Computed values

[r2SCAN+rVV10] clean C54-TiSi2(001) slab, Br atom (bonded to Ti, and to Ti of the surface; Br-Ti 2.52 Å, Br-surface Ti 2.58 Å; one of 2 alike) of intact adsorbed TiBr4, 0.64 nm⁻² coverage (remark: the thin slab distorts; the surface is metastable, as it has a lower form; partly dissociated, with a bond stretched by over 18%): z − z(top heavy atom of the adsorbate-free surface) = 2.6 Å
[LAK on r2SCAN geometries] Bi-doped 4H-SiC (P6₃mc, 0.781% of C sites substituted, 3.8×10²⁰ cm⁻³), periodic neutral impurity centers of 3m symmetry, hexagonal site with a first shell of 4 Si, pristine r2SCAN lattice vectors, non-SOC calculation (remark: not checked against measurements; another form is close in energy, and other methods may prefer it; its carriers are neither clearly free nor bound): computed mean energy of the in-gap dopant band (minority spin, VBM = 0) = 0.37 eV, computed minimum energy E_min of the impurity-derived minority-spin gap states (vs. VBM) = 0.15 eV, computed energy above E_v of the top of the minority-spin impurity band in the band gap = 0.69 eV, band filling of the minority-spin impurity states in the gap = 100 %, proportion of the impurity-induced minority-spin gap states residing on bismuth = 28 %, in-gap IB weight on the NN atoms of Bi (minority spin, ↓) = 14 %
[RPBE//rev-vdW-DF2] Al(CH3)2 on CH3-covered, Al-terminated RuAl(100) (CH3 coverage 6.5 nm⁻²), surface cell area 1.07 nm² (remark: the same calculation in rev-vdW-DF2 missed its lab check on clean surfaces; the layer rearranges into a higher form than its reference, and a lower one may exist; an adsorbed state may be short-lived): formation energy, ΔE_form, using solid Al, CH4 gas and H2 gas as references = 2.88 eV, weakening of adsorption relative to the clean surface (positive if weaker) = 1.42 eV
[DFT-PBEsol] a 5-atom In cluster on Ag(111), unreacted with the surface (remark: the same calculation in r2SCAN+rVV10 missed its lab check; a larger cell may hold a lower, longer shape): energy of the non-flat (heaped or upright) geometry referenced to the flat-lying geometry = 0.56 eV
[r2SCAN+rVV10] a single Al adatom on Al(111) with Au in a quarter of its top layer (remark: not checked against measurements; the added element's arrangement is assumed): ΔE_hop, easy direction = 0.223 eV, activation energy for adatom exchange with a surface atom = 0.353 eV
[DFT (r2SCAN)] ScAl in Pm-3m, Mn migration by the vacancy mechanism, on Sc's site, paired with a vacancy of Sc: net atomic charge of Mn from Bader analysis, lowest-energy state = -0.30 e, Mn magnetic moment in the lowest-energy configuration = 3.69 μ_B, relaxation volume in the lowest-energy state = -19.0 Å^3, minimum Mn-Al distance in the ground state = 2.73 Å, minimum Mn-Sc distance in the ground state = 3.31 Å
[PBEsol on HSE06 geometries] monoclinic hafnium oxide, defect pair of a substitutional Si impurity at the Hf site and a substitutional W impurity at the Hf site, charge -1, spin 1/2, about C1 symmetry, nucleus: Hf with 7 O at 2.05 to 2.26 Å, 3.37 Å from the atom with the most spin (remark: hardly checked against measurements for such a metal; may be spin-contaminated; the isotropic part lacks core polarization): isotropic hyperfine coupling constant of ¹⁷⁷Hf = 30.2 MHz, ¹⁷⁷Hf anisotropic hyperfine parameter b (A∥ = a + 2b) = -0.81 MHz
[a mean-field microkinetic model on optB88-vdW//rev-vdW-DF2 (worse than guessing on published processes)] thermal ALD of CuAl2 on Al-terminated θ-CuAl2(001) from Cu(hfac)(cod), then Al(CH3)3, doses: 10 Pa for 2 s then 100 Pa for 10 s, with 5 s purges, cod: 1,5-cyclooctadiene, hfac: hexafluoroacetylacetonate (remark: this model missed its lab check; the precursor already loosens a ligand as it lands; the model has no sink for the precursor's carbon, so any that stays limits growth; saturation is unsure, as dense layers rebuild the surface; no growth of CuAl2, with solid C favoured; that may be false, as this functional puts deposition too far uphill; not yet steady): net growth per cycle (GPC) of Al at 300 °C = 0.020 atoms/nm², net growth per cycle (GPC) of Cu at 300 °C = 0.00 atoms/nm²
[r2SCAN+rVV10] amorphous LaAlO3, reaction Al-O + NH3 → Al-NH2 + H-O of one molecule with one Al-O bond, at one 1.81 Å bond picked as typical, with the attacked Al bonded to 4 O, and the leaving O to 2 Al and 2 La at angles of 94°, 97° and 158° to the bond, in the product (remark: a learned potential made the glass; other bonds change too; the attacked bond doesn't fully break; the search may have missed a lower form): d(Al–O) between the attacked and leaving atoms = 1.94 Å, distance of the molecule's nitrogen atom from the attacked aluminum atom = 2.01 Å, distance between the N of the molecule and the transferred H = 2.45 Å, interatomic distance between the departing O and the migrating H = 1.00 Å
[BEEF-vdW on rescaled rev-vdW-DF2 geometries] Ta substituting for one Si atom at a depth of 0.4 Å in Sc-terminated ScSi(010), c < a < b setting (remark: the same calculation in rev-vdW-DF2 missed its lab check on pure metals): substitutional formation energy E_form (Ta supplied by solid tantalum, Si removed to solid silicon) = 3.65 eV
[HSE06-D3(BJ)//r2SCAN+rVV10] LiF surface with (100) orientation, ligand transfer F* + Htfac → tfac* + HF (tfac = trifluoroacetylacetonate), which hands tfac to a top Li atom (originally bonded to 5 F), 1.18 nm² surface cell (remark: not checked against measurements; the ligand ends on another atom): reaction energy ΔE = E(separated products) − E(separated reactants) = 0.66 eV
[DD-RSH-CAM] zinc-blende ZnS in F-43m, Sb on Zn's site (remark: a charge may not be stable; a further charge may be stable): lowest thermodynamically stable charge state = -2 e